Simulation summary

GGA-PBEsol gives chalcopyrite AgGaS2 [I-42d] (+1% uniaxial strain along [100]) an energy relative to the unstrained structure of 0.246 meV atom⁻¹ and an axial stress under uniaxial loading (tensile positive) of 0.405 GPa.
r²SCAN gives Cd2Be4Se3Te3 [P3m1] (+2.4% biaxial strain in the (0001) plane, other dimensions held) an energy relative to the unstrained structure of 9.749 meV atom⁻¹ and a mean in-plane stress (negative in compression) of 2.721 GPa.
LDA predicts that silicon [Ia-3, #206] (+2.4% [001] uniaxial strain) has an energy relative to the unstrained structure of 5.390 meV atom⁻¹ and an axial stress under uniaxial loading (tensile positive) of 4.084 GPa.
PET-OMat-S (machine-learned potential) predicts that Ni5Ag3 intermetallic [Fmmm, #69] (-2.4% [100] uniaxial strain) has an energy relative to the unstrained structure of 3.996 meV atom⁻¹ and an axial stress under uniaxial loading (tensile positive) of -4.237 GPa.
PET-OMAD-S (machine-learned potential) gives Sc2Pd2Pb intermetallic [P4/mbm, #127] (+3% biaxial strain parallel to (110)) an energy relative to the unstrained structure of 13.40 meV atom⁻¹ and a mean in-plane stress (negative in compression) of 3.621 GPa.
PET-OMat-S (machine-learned potential) gives Pt7Ni5 intermetallic [Pmm2, #25] (+1% biaxial strain parallel to (010)) an energy relative to the unstrained structure of 2.680 meV atom⁻¹ and a mean in-plane stress (negative in compression) of 3.141 GPa.
MACE-MPA-0 (machine-learned potential) gives stannite CdCu2SiTe4 (-1.5% biaxial strain parallel to (100)) an energy relative to the unstrained structure of 2.106 meV atom⁻¹ and a mean in-plane stress (negative in compression) of -0.792 GPa.
PET-OMat-S (machine-learned potential) predicts that Hf2CrMn3 [R-3m] (-1.2% biaxial strain in the (10-10) plane) has an energy relative to the unstrained structure of 3.501 meV atom⁻¹ and a mean in-plane stress (negative in compression) of -3.318 GPa.
GGA-PBEsol predicts that SnMg6SiNF [F-43m, #216] (-2.4% strain along [111], no Poisson relaxation) has an energy relative to the unstrained structure of 4.030 meV atom⁻¹ and an axial stress under uniaxial loading (tensile positive) of -3.292 GPa.
PET-OMat-S (machine-learned potential) predicts that Bi8O8Te3S [P4/mmm, #123] (sheared by +1.5% between the [110] and [001] axes) has an energy relative to the unstrained structure of -0.008 meV atom⁻¹ and a stress in shear of 0.025 GPa.
rev-vdW-DF2 predicts that W3S2Se2Te2 [P3m1, #156] (-2% biaxial strain parallel to (0001)) has an energy relative to the unstrained structure of 12.60 meV atom⁻¹ and a mean in-plane stress (negative in compression) of -4.709 GPa.
PET-OMat-S (machine-learned potential) gives the molybdenum gold oxide Mo4Au3O12 [Im-3, #204] (-2% biaxial strain parallel to (001)) an energy relative to the unstrained structure of 8.529 meV atom⁻¹ and a mean in-plane stress (negative in compression) of -5.122 GPa.
LDA gives Ge2Bi2S5 [P-3m1, #164] (+2.4% biaxial strain parallel to (0001)) an energy relative to the unstrained structure of 8.414 meV atom⁻¹, a mean in-plane stress (negative in compression) of 2.582 GPa and a median optical excitation energy of 2.573 eV.
PET-MAD-S 1.6+D3(BJ) (machine-learned potential) gives brookite titanium dioxide (+1.5% strain along [100], no Poisson relaxation) an energy relative to the unstrained structure of 2.149 meV atom⁻¹ and an axial stress under uniaxial loading (tensile positive) of 4.297 GPa.
PET-OMAD-S (machine-learned potential) gives calcium oxide (+2.4% [110] uniaxial strain) an energy relative to the unstrained structure of 4.346 meV atom⁻¹ and an axial stress under uniaxial loading (tensile positive) of 4.313 GPa.
PET-MAD-S 1.6 (machine-learned potential) predicts that Rh3Zn intermetallic [Imm2, #44] (+0.75% biaxial strain parallel to (100)) has an energy relative to the unstrained structure of 1.907 meV atom⁻¹ and a mean in-plane stress (negative in compression) of 2.947 GPa.